{"compound": "VW4Si3", "space_group": "I4/mcm", "system": "(101) surface", "method": "r2SCAN meta-GGA", "specific surface energy [J/m²]": 2.56}
{"compound": "Se3SiSn", "space_group": "Cc", "system": "(130) slab", "method": "r²SCAN+rVV10", "specific surface energy [J/m²]": 0.21}